DFT results

The (110) surface of BaScAuTe3 (space group P21/m) (11.5 Å film) was studied in DFT (PBEsol), where its electron affinity (EA) equals 3.4 eV.
Within vdW-DF-C09, a freestanding sheet of Hf₄PtS₁₀ (space group #12) (2-layer) is found to have an electron affinity (EA) of 5.2 eV.
Within HSEsol, a freestanding sheet of Sn₃O₄ (tritin tetraoxide) (space group #14) (1-layer) is found to have an electron affinity (EA) of 2.2 eV.
The (11-20) surface of Na2SrO2 (space group P-3m1) (9.4 Å film) was studied in hybrid DFT (HSE06), where its electron affinity (EA) equals 1.3 eV.
Within HISS, alpha-cristobalite silicon(IV) oxide(101) surface (space group #92) (8.2 Å thick) is found to have an electron affinity (EA) of 2.3 eV. Measurements on SiO2 (amorphous) find an electron affinity of 0.9 eV (298 K).
Within DFT-LDA, a (001)-oriented surface of CdAs₂ (cadmium diarsenide) (space group #92) (10.3 Å thick) is found to have an electron affinity (EA) of 3.8 eV.
A sheet of AlB3N2P2 (space group Cm) (2 layers) was studied in DFT-LDA (remark: doubtful), where its electron affinity (EA) equals 4.1 eV.
Within sX-LDA, ZnAl₄As₄Se(112̄0) surface (space group #160) (8.0 Å thick) is found to have an electron affinity (EA) of 4.3 eV.
Within DFT (r2SCAN), the (010) surface of Cd2HgO3 (space group Imm2) (21.7 Å film) is found to have an electron affinity (EA) of 5.7 eV.
Within MGGAC, Al₃AsSb₂(101̄0) surface (space group #186) (11.0 Å thick) is found to have an electron affinity (EA) of 3.9 eV.
A freestanding sheet of GeI₂ (germanium(II) iodide) (space group #166) (2-layer) was studied in r2SCAN+rVV10, where its electron affinity (EA) equals 3.6 eV.
Within DFT-LDA, CsRbHCl(112̄0) surface (space group #160) (9.1 Å thick) is found to have an electron affinity (EA) of 1.2 eV.
Within HISS, a freestanding sheet of SnTeS₄ (space group #31) (4-layer) is found to have an electron affinity (EA) of 5.0 eV.
MgTiN₂(112̄0) surface (space group #166) (7.5 Å thick) was studied in DFT (r2SCAN), where its electron affinity (EA) equals 3.4 eV.
Within hybrid DFT (HSE06), the (10-10) surface of CaCuBi (space group P63mc) (4.0 Å film) is found to have an electron affinity (EA) of 3.1 eV.
Within DFT-LDA, YTlGeBr₆(112̄0) surface (space group #149) (10.8 Å thick) is found to have an electron affinity (EA) of 3.6 eV.
Within DFT (r2SCAN), a (010)-oriented surface of SrTeO₄ (strontium tellurate) (space group #13) (6.0 Å thick) is found to have an electron affinity (EA) of 3.1 eV.
HgZnS₂(112̄0) surface (space group #160) (7.9 Å thick) was studied in DFT (r2SCAN), where its electron affinity (EA) equals 4.4 eV.
A freestanding sheet of Y₂GeCl₂ (space group #166) (2-layer) was studied in DFT-LDA, where its electron affinity (EA) equals 4.5 eV.
Within DFT (PBEsol), the point defect S_Te in a sheet of WTe₂ (tungsten(IV) telluride) (substitution level 1/24) (remark: doubtful) is found to have an electron affinity (EA) of 3.6 eV.
A (110)-oriented surface of vacancy-ordered double perovskite rubidium hexabromopalladate(IV) (14.6 Å thick) was studied in r2SCAN+D3(BJ)-ATM, where its electron affinity (EA) equals 6.0 eV.
Within HSE06+D3, a freestanding sheet of Al₂B₄N₅P (space group #146) (2-layer) (remark: doubtful) is found to have an electron affinity (EA) of 4.0 eV.
Within DFT (r2SCAN), Ti₂GeO₆(110) surface (space group #15) (7.7 Å thick) is found to have an electron affinity (EA) of 4.3 eV.
SrPb₂Te₃(112̄0) surface (space group #164) (9.2 Å thick) was studied in DFT (r2SCAN), where its electron affinity (EA) equals 3.0 eV.